When a neutral gallium monovacancy (next to 1 In, 2 Se and 1 Te) in a sheet of In2GaTeSe2 (calculated in a cell of 36 atoms) is calculated with HSE, the computed max. energy gap near EF is 1.798 eV and the maximum site-projected spin moment is 0.144 μ_B.
We ran optB86b-vdW on A15 Cr3Rh (Pm-3n) and found that its DOS near EF (about ±0.4 eV) is 1.471 states/eV per atom.
When a neutral gallium-on-barium antisite in BaAu3Ga2 (P6/mmm, #191) (calculated in a cell of 36 atoms) is calculated with r²SCAN, the DOS near EF (about ±0.4 eV) is 0.383 states/eV per atom.
When the (1 1 0) surface plane of ordered Sr0.5Ca0.5O (P4/mmm, #123) (12.4 Å slab) is calculated with HSE, the E_vac − E_CBM is 0.82 eV.
We ran GGA-PBEsol on the (11-20) surface plane of CdIn4Sb4S (R3m, #160) (9.1 Å slab) and found that its E_vac − E_CBM is 3.85 eV.
We ran PBEsol+D3(BJ) on Ba5Ag (P4/mmm, #123) and found that its DOS near EF (about ±0.2 eV) is 1.422 states/eV per atom.
We ran HSE12s on a neutral vanadium-on-niobium antisite in Nb2V5Mo5 (C2/m, #12) (calculated in a cell of 36 atoms) and found that its DOS near EF (about ±0.4 eV) is 0.754 states/eV per atom.
When a neutral gold monovacancy (8-fold site) in Ca4RhAu3 (R-3m, #166) (calculated in a cell of 32 atoms) is calculated with GGA-PBEsol, the DOS near EF (about ±0.4 eV) is 0.470 states/eV per atom.
We ran r²SCAN+D3(BJ)-ATM on carbon on the nitrogen site (site 2 of 3) in Ca3N2 (C2/m, #12) (on 1 of 12 sublattice sites) and found that its net magnetic moment of the simulation cell (spin only) is 1 μ_B and its maximum site-projected spin moment is 0.657 μ_B.
We ran r²SCAN on a neutral tin monovacancy in Sr3Ir4Sn4 (I-42m, #121) (calculated in a cell of 33 atoms) and found that its DOS near EF (about ±0.4 eV) is 0.510 states/eV per atom.
We ran PBEsol+DMFT on gold on the ruthenium site in RuIrCo (I4mm, #107) (on 1 of 9 sublattice sites) and found that its largest long-lived d-shell local moment in the paramagnetic state is 0.609 μ_B and its maximum equal-time d-shell moment is 1.617 μ_B.
When the (001) surface of La2HfZrPt2 (Ibam) (9.3 Å film) is calculated with r²SCAN+SOC, the computed band gap is 0.00 eV.
When bismuth on the manganese site in quadruple perovskite CaCu3Mn4O12 (Im-3, #204) (on 1 of 8 sublattice sites) is calculated with GGA-PBEsol (remark: doubtful: the moment doesn't fit the electron count, so bands are partly filled on this k-mesh), the DOS near EF (about ±0.4 eV) is 0.228 states/eV per atom, the spin polarisation in the vicinity of the Fermi level is -0.69 %, the net magnetic moment of the simulation cell (spin only) is 15.6 μ_B and the maximum site-projected spin moment is 2.346 μ_B.
We ran PET-OMat-S (machine-learned potential) on cadmium on the indium site (6-fold site) in In7Sn3 (P6_3mc, #186) (on 1 of 28 sublattice sites) and found that its substitutional energy is 0.02 eV.
When Rb2BaCd2SeS3 (Cm, #8) is calculated with PET-MAD-S 1.6 (machine-learned potential), the G_Hill is 10.47 GPa, the modulus of elasticity (Hill average) is 26.26 GPa, the frequency of the highest optical mode at Γ in the computed cell is 279.8 cm^-1, the enthalpy of mixing ΔH_mix from the C2/m end members Rb2BaCd2Se4 and Rb2BaCd2S4 is 6.078 meV/atom, the Poisson's ratio (Voigt–Reuss–Hill average) is 0.255 and the aggregate compressional wave velocity VP is 2.810 km s⁻¹.
When bismuth on the sulfur site (site 2 of 4) in SrB2S4 (Cc, #9) (on 1 of 24 sublattice sites) is calculated with GGA-PBEsol, the substitutional energy is 3.68 eV.